Calculated properties

As2Se3, freestanding sheet, uniaxial Δa/a_0 = +2.4%, with a the shortest lattice vector / WC / CBM depth below vacuum: 4.68 eV
GaN, freestanding sheet / MS2 / CBM depth below vacuum: 2.90 eV